{"formula": "amorphous InGaZnO₄", "case": "Ga atom (bonded to 5 O; to 4 O without the defect; 2.48 Å from the defect) at interstitial H (charge -1; as a hydroxyl; nearest metals Zn at 2.3 Å, Ga at 2.5 Å, Zn at 2.8 Å, Ga at 2.9 Å and Ga at 3.2 Å)", "xc": "r²SCAN", "remark": "not checked against measurements; a learned potential made the glass; it may ionize in a larger cell; metals trap two of the electrons, and in HSE06 such forms are almost never as stable as charge +1; includes a lasting rearrangement of the glass; without the cell's charged background, about 0.2 eV higher per unit of positive charge; with the core hole its sign may differ", "initial-state Ga 1s core-level binding energy shift relative to the Ga average in the defect-free film [eV]": 0.06, "initial-state chemical shift of the Ga 1s XPS binding energy from the same atom's defect-free value [eV]": 0.00}